Calculated properties

Ba2ZrTiO6 (space group Fm-3m), -1.5% uniaxial strain along [111] by optB88-vdW => elastic strain energy 2.650 meV per atom, tension-positive uniaxial stress -4.028 GPa